compound & space group & case & functional & remark & result \\
\hline
Mo(110) with one threefold-site O atom per two top-layer Mo atoms (2×1 periodicity) & - & C atom (bonded to H and 2 N; C-N 1.34 Å) of intact adsorbed 1,2,4-triazole, 0.89 nm⁻² coverage & RPBE ΔSCF on r²SCAN+rVV10 geometries & not checked against measurements & core-level C 1s binding-energy shift (relative to C bonded to H and 2 N in gaseous triazole, 1.32 and 1.36 Å from its heavy neighbours, after adding the adsorbate-free surface's work function) -1.38 eV \\
a-Al2O3 (7.2 OH/nm²) & - & MoO2Cl2 adsorbed on a full inhibitor layer of dichlorodimethylsilane (bound by SiMe2Cl2 + H* → SiC2H6Cl* + HCl; 3.6 per nm²), less one molecule per cell,, A = 1.11 nm² per cell & transition-state theory on optB88-vdW//r²SCAN+rVV10 & not checked against measurements; one patch of a glass that a learned potential made; the slab has a lower form; with estimated vibrations & Arrhenius activation energy of molecular desorption at 400 °C 0.65 eV; log10[k_des,mol (s⁻¹)] at 250 °C 10.1; log10[k_des,mol (s⁻¹)] at 400 °C 11.5; log10[k_des,mol (s⁻¹)] at 550 °C 12.4 \\
HfO2/nitrided SiO2 on Si(001) & - & O atom (bonded to 2 Si at 1.61 to 1.64 Å with an angle of 129°; 3.1 Å into the amorphous SiO2 from the Si/SiO2 interface at the channel's lower face) in a stack & HSE06 & one small model of the interface & oxygen partial atomic charge (IAO scheme, ground state) -0.91 e \\
aqueous-phase hydrolysis of the Ge-Si linkage by water in the GeH(SiH3)(OH)-SiH3 cluster representing SiGe & - & 3 additional explicit water molecules, pure water, direct pathway without an adduct & B3LYP-D4/C-PCM & this method missed its lab check; ωB97M-V's barriers for Ge and SiGe are far above those from measured etch rates & G(top) − G(bottom) at 25 °C for the two points that set the ωB97M-V barrier 175.7 kJ mol⁻¹ \\
gas-phase dissociative ionization e⁻ + GeMe3(OiPr) → GeMe3 + OiPr⁺ (rearranged) + 2 e⁻ & - & - & r²SCAN-D4//ωB97X-D3(BJ) & not checked against measurements & thermochemical threshold at 0 K 9.50 eV \\
cobalt monosilicide (CoSi) & P213, No. 198 & point defect Co_{Si} & RPBE + defect scattering theory & not checked against measurements; only the initial slope, as a whole at.% may add far less; the functionals differ widely & Δρ_0/c in the dilute limit 165 μΩ cm per at.% \\
boron monoarsenide (BAs) & F-43m, No. 216 & intrinsic stacking fault (ISF) on (111), 2% biaxial compressive strain in the plane, periodic repeat of 47 Å & HSE06 on r²SCAN geometries & not checked against measurements & calculated bandgap of the fault-free crystal 1.695 eV \\
loss of H⁺ from [NbOCl(OH)3(H2O)]⁻ to give [NbOCl(OH)4]²⁻ in aqueous solution & - & - & ωB97M-V/SMD//B3LYP-D4 with 12 explicit outer waters plus a DLPNO-CCSD(T) correction found without them & the same calculation in ωB97M-V/SMD missed its lab check; the method's mean absolute error on like measurements is 1.9 log units; a species often fell apart among outer waters & pK_a at 25 °C 10.0 \\
monoclinic ZrO2(-111), hydroxylated (4.5 bridging OH per nm²) & - & reaction O-H* + SiMe3(NMe2) → O-SiMe3* + HNMe2 (SiMe3(NMe2) = (dimethylamino)trimethylsilane), 1.33 nm² supercell, gas pressure 10 Pa & transition-state theory on ωB97M-V//r²SCAN+rVV10 & r2SCAN+rVV10 missed its lab check on sticking probabilities; includes a rearrangement of the surface & common logarithm of the net per-site reaction rate in s⁻¹ at 150 °C, competition from other reactions ignored -0.3; common logarithm of the net per-site reaction rate in s⁻¹ at 250 °C, competition from other reactions ignored -0.8; common logarithm of the net per-site reaction rate in s⁻¹ at 350 °C, competition from other reactions ignored -1.1; common logarithm of the net per-site reaction rate in s⁻¹ at 450 °C, competition from other reactions ignored -1.3 \\
CO adsorbed on fluorinated rutile TiO2(110), with 5.2 terminal F and 5.2 bridging F per nm² & - & coverage 0.87 per nm², intact & RPBE-D3//r²SCAN+rVV10 & not checked against measurements; depends on the slab's thickness; the surface is metastable, as it has a lower form & adsorption energy (negative if bound) -0.13 eV \\
TiSi2(001) (Strukturbericht C54, clean surface) & - & surface Ti atom (bonded to 8 Si, and to O of the adsorbate; level with the adsorbate-free surface's top heavy atom; one of 2 alike) beside intact adsorbed acetic acid, 0.64 nm⁻² coverage & r²SCAN+rVV10 & the thin slab distorts; the surface is metastable, as it has a lower form & min. Ti-Si bond distance 2.55 Å; distance from Ti to its farthest bonded Si neighbor 2.92 Å; d(Ti–O_ads) 2.29 Å \\
gaseous TaMe & - & name: methyltantalum & ωB97M-V//ωB97X-D3(BJ) & - & Ta 6s character of the vertically ionized orbital 77 %; Ta 5d character of the vertically ionized orbital 18 %; √⟨r²⟩ of the orbital emptied upon vertical ionization 1.9 Å \\
reaction TaCl5(g) + 9 SiH2I2(g) → TaSi2(s) + 9/2 SiI4(g) + 5/2 SiCl2(g) + 9 H2(g) & - & - & rev-vdW-DF2 & this method missed its lab check, putting depositions too far uphill & reaction energy (electronic) 1.70 eV; ΔG at 200 °C with each gas at 1 bar -1.34 eV; ΔG at 300 °C with each gas at 1 bar -1.89 eV; ΔG at 400 °C with each gas at 1 bar -2.46 eV \\
La–Hf pair (neutral atoms, isolated) & - & for the lowest-energy unrestricted determinant found & scalar-relativistic r²SCAN & spin-contaminated, so the true ground state's may differ & difference between the numbers of majority- and minority-spin electrons at 0.7 Å 1; difference between the numbers of majority- and minority-spin electrons at 0.8 Å 1 \\
gallium monoarsenide (GaAs) & - & point defect Ti_{Ga}, ground-state structure at each charge state q & HSE06 & - & defect level E(0/-1) − E_v, hydrostatic strain with ΔV/V₀ = -1.5% 1.167 eV; defect level E(0/-1) − E_v, hydrostatic strain with ΔV/V₀ = +1.5% 1.139 eV; (0/-1) transition level above the valence band maximum under -2% biaxial (001) in-plane strain, for the lowest-energy orientation 1.133 eV; ε(0/-1) − E_VBM for the lowest-energy orientation under [110] uniaxial stress at -1% strain 1.110 eV; ε(0/-1) − E_VBM for the lowest-energy orientation under [110] uniaxial stress at +1% strain 1.119 eV \\
the reaction N2O* → N2* + O* on Co(0001) & - & - & harmonic transition-state theory on RPBE//rev-vdW-DF2 & - & log10 of the reverse reaction rate per site in s⁻¹ at unit coverages and 300 °C -15.3; log10 of the reaction probability per incident gas molecule at 300 °C -6.9 \\
Be–Zr pair (neutral atoms, isolated) & - & for the lowest-energy unrestricted determinant found & scalar-relativistic PBE0 & unlike r2SCAN's & difference between the numbers of majority- and minority-spin electrons at 0.2 Å 2; difference between the numbers of majority- and minority-spin electrons at 0.4 Å 0.00 \\
Al(111) (clean surface) & - & surface Al atom (bonded to 6 Al, and to Mo of the adsorbate; 0.4 Å above the adsorbate-free surface's top heavy atom) beside reacted MoO2Cl2 (split into ClMo (on Al), 2 × O (on Al) and Cl (on Al)), 0.91 nm⁻² coverage & PBEsol ΔSCF on r²SCAN+rVV10 geometries & its lab check passed, but had no case like this; other products may be lower & Al 2p3/2 BE (vs. E_F, one-point calibration to experiment) 72.75 eV; XPS chemical shift of Al 2p3/2 from the substrate component 0.11 eV \\
Pca2_1 HfO2 (010) slab in vacuum (6 cation layers) & - & polar axis along c, in-plane lattice parameters relaxed, areas refer to the as-cut cell, clean surfaces & r²SCAN+rVV10 & not checked against measurements & d_1,2 (cation layers numbered from the surface, mean of both surfaces) 2.247 Å; d_2,3 (cation layers numbered from the surface, mean of both surfaces) 2.691 Å; d_3,4 (cation layers numbered from the surface, mean of both surfaces) 2.312 Å \\
Cu lattice self-diffusion & - & - & r²SCAN+rVV10 & the same calculation in r2SCAN missed its lab check & migration barrier of the Cu vacancy 0.83 eV; migration barrier of the Cu self-interstitial 0.14 eV \\
the reaction Ni(PF3)2* → Ni(PF3)* + PF3* on Al/Ni-terminated NiAl(110) & - & - & harmonic transition-state theory on RPBE//rev-vdW-DF2 & - & base-10 logarithm of the forward reaction rate constant in s⁻¹ at 200 °C 6.5; base-10 logarithm of the forward reaction rate constant in s⁻¹ at 300 °C 7.6; base-10 logarithm of the forward reaction rate constant in s⁻¹ at 400 °C 8.3; log10 of the reverse reaction rate per site in s⁻¹ at unit coverages and 300 °C 9.5 \\
RhCl(CO)(ads) → RhCl(ads) + CO(ads) on RhSi(011) with Si termination, MnP structure type, axes b < a < c & - & - & RPBE//rev-vdW-DF2 & the barrier may be far too high, as the path may not begin at the reactant's lowest pose & activation barrier relative to the adsorbed reactant 0.83 eV \\
Si(111), with one CH3 on each top Si atom & - & C atom (in CO2; bonded to 2 O, and to C of the surface) of reacted CO2 (turned into C2H3O2 (with CH3 from the slab, on Si)), coverage 0.87 per nm² & r²SCAN on r²SCAN+rVV10 geometries & other products may be lower & ground-state Bader charge of C 1.63 e \\
W(110) (clean surface) & - & N atom (in C8H23HfN4; bonded to 2 C and Hf) of reacted Hf(NMe2)4 (split into C8H23HfN4 (on W) and H (on W)), 0.88 nm⁻² coverage & PBEsol ΔSCF on r²SCAN+rVV10 geometries & not checked against measurements; other products may be lower; the hole is probably overscreened in this small cell; a charge-transfer final state, so the main line may lie higher & vacuum-referenced N 1s binding-energy shift (work function of the adsorbate-free surface added) vs. N bonded to 2 C and Hf in gas-phase tetrakis(dimethylamino)hafnium 0.09 eV \\